Computed values

Ag-Zn-In compound Ag8Zn4In [C2/m, monoclinic] by DFT (r2SCAN) => colour parameter L* 89, redness (a*) 0.00, CIELAB b* 3, C* (CIELAB color) 3